First-principles data

Task: estimate the DD-PBE0 on HSE06 geometries result for Sc(Si)–Mg(Si) in 4H-silicon carbide (4H polytype, charge +1, spin 2, on the hexagonal site of Si and the quasi-cubic site of Si, about Cs symmetry, nucleus: C with 4 Si at 1.87 to 1.90 Å, 2.8 Å from the atom with the most spin, mean of 2 alike) (remark: the ground state is unsure).
Answer: isotropic ¹³C hyperfine coupling a 3.83 MHz, axial ¹³C hyperfine coupling b (A∥ = a + 2b) 1.85 MHz and net spin on the atom (in its Voronoi cell) 0.070 electrons